DFT results

regular Si-Si bond with added H and OH near the interface of nitrided SiO2 on Si(001), 1.2 Å into the Si from interface 1 | hybrid DFT (HSE06) (remark: one site in one model; one charge is only metastable; a lower structure may be missing; includes a wider rearrangement of the stack; this method missed its lab check) | Et − Ev (+2/0), Si: -0.52 eV | Et − Ev (+1/0), Si: -2.06 eV